Simulation summary

Compound & System & Theory & Remark & Hf 4f7/2 chemical shift referenced to the substrate's own Hf 4f7/2 line [eV] & Hf 4f7/2 final-state shift vs. the substrate line [eV] \\
\hline
bare monoclinic-phase HfO$_2$ ($\bar{1}$11) substrate & surface Hf atom (bonded to 6 O, and to Co of the adsorbate; 1.1 Å below the adsorbate-free surface's top heavy atom) beside intact adsorbed CoCp(CO)2, θ = 0.76 nm⁻² & r2SCAN ΔSCF on r2SCAN+rVV10 geometries & its lab check passed, but had no case like this; less sure, as electrons probably drifted into a level that the hole pulls down; less sure for a transition metal in a compound & 0.00 & -0.09 \\